vdW-DF3-opt1 gives a (101)-oriented surface of CoRu2Sc3 [No. 123] (11.9 Å film) (remark: doubtful: it includes the strain energy of another functional's geometry) a surface energy of 2.37 J/m^2.
r²SCAN+D4 gives a (110)-oriented surface of CuMgP [No. 216] (10.2 Å film) (remark: doubtful: it includes the strain energy of another functional's geometry) a surface energy of 0.98 J/m^2.
PET-MAD-S 1.6 (machine-learned potential) gives a (110)-oriented surface of Al4PdSi [No. 141] (8.4 Å film) a surface energy of 1.19 J/m^2.
r²SCAN+SOC predicts that a (001)-oriented surface of BiFeSc4 [No. 15] (5.2 Å film) has a surface energy of 1.25 J/m^2.
WC predicts that the (110) surface of B2 RhGa [Pm-3m] (6.4 Å film) (remark: doubtful: it includes the strain energy of another functional's geometry) has a surface energy of 1.57 J/m^2.
hybrid DFT (HSE06) predicts that a (010)-oriented surface of Sn2InAu4 [No. 55] (5.2 Å film) (remark: doubtful: it includes the strain energy of another functional's geometry) has a surface energy of 0.57 J/m^2.
DFT-PBEsol gives the (010) surface of Au2GaSn2 [Cmc21] (13.0 Å film) a surface energy of 0.56 J/m^2.
DFT (LDA) predicts that a (100)-oriented surface of InPS2Se2 [No. 5] (14.7 Å film) (remark: doubtful: it includes the strain energy of another functional's geometry) has a surface energy of 0.39 J/m^2.
DFT (r2SCAN) gives a (11-20)-oriented surface of AgAuSr [No. 187] (7.1 Å film) a surface energy of 0.81 J/m^2.
DFT-PBEsol predicts that a (100)-oriented surface of In5Nb2 [No. 127] (5.0 Å film) has a surface energy of 1.26 J/m^2.
DFT-PBEsol predicts that a (11-20)-oriented surface of NiPdCo2 [No. 187] (5.1 Å film) has a surface energy of 2.30 J/m^2.
hybrid DFT (HSE06) gives the (10-10) surface of CaNi2 [P63/mmc] (13.0 Å film) (remark: doubtful: it includes the strain energy of another functional's geometry) a surface energy of 1.01 J/m^2.
DFT-PBEsol predicts that a (110)-oriented surface of rocksalt cerium nitride (8.8 Å film) has a surface energy of 1.86 J/m^2.
hybrid DFT (HSE06) gives a (101)-oriented surface of Cu4MgCa2 [No. 140] (15.0 Å film) (remark: doubtful: it includes the strain energy of another functional's geometry) a surface energy of 0.78 J/m^2.
r²SCAN-L predicts that a (101)-oriented surface of NiRh4 [No. 87] (9.4 Å film) (remark: doubtful: it includes the strain energy of another functional's geometry) has a surface energy of 2.46 J/m^2.
DFT (r2SCAN) gives the (100) surface of HfMoN [P4/nmm] (9.5 Å film) a surface energy of 3.21 J/m^2.
vdW-DF3-opt2 predicts that a (110)-oriented surface of Mo5W4Zr [No. 123] (8.9 Å film) (remark: doubtful: it includes the strain energy of another functional's geometry) has a surface energy of 3.06 J/m^2.
BEEF-vdW predicts that a (010)-oriented surface of Al4Ni2NbTa [No. 8] (3.8 Å film) (remark: doubtful: it includes the strain energy of another functional's geometry) has a surface energy of 1.67 J/m^2.
hybrid DFT (HSE06) gives a (11-20)-oriented surface of Mo2TaCN2 [No. 187] (7.2 Å film) (remark: doubtful: it includes the strain energy of another functional's geometry) a surface energy of 3.21 J/m^2.
hybrid DFT (HSE06) gives the (100) surface of SrV3O8 [C2/m] (8.6 Å film) (remark: doubtful: it includes the strain energy of another functional's geometry) a surface energy of 1.05 J/m^2.
DFT (r2SCAN) gives a (100)-oriented surface of V3Sc2O8 [No. 12] (14.9 Å film) a surface energy of 1.69 J/m^2.
hybrid DFT (HSE06) predicts that a (010)-oriented surface of CrLaS3 [No. 62] (5.7 Å film) has a surface energy of 0.98 J/m^2.
SevenNet-0 (machine-learned potential) gives a (110)-oriented surface of gadolinium niobate (GdNbO4) [No. 15] (14.4 Å film) a surface energy of 0.95 J/m^2.
DFT-PBEsol gives a (11-20)-oriented surface of AgAu2Nb [No. 160] (8.7 Å film) a surface energy of 1.52 J/m^2.